| crystal | case | theory | remark | mean phonon-defect scattering rate (1.5 THz) [ns⁻¹] | mean phonon-defect scattering rate (2 THz) [ns⁻¹] | mean phonon-defect scattering rate (3 THz) [ns⁻¹] | mean phonon-defect scattering rate (4 THz) [ns⁻¹] | mean phonon-defect scattering rate (6 THz) [ns⁻¹] |
|---|---|---|---|---|---|---|---|---|
| monoclinic Ga₂O₃ | Sb at the Ga position, octahedral Ga site, +2 charge state, free-carrier scattering neglected, defect concentration 1×10²⁰ cm⁻³ | PBEsol (partly with r²SCAN force constants) + T-matrix and Boltzmann transport | the same calculation in r2SCAN missed its lab check on dopants that give free carriers; the defect's scattering is probably a little low | 1.1 | 5.8 | 31 | 54 | 55 |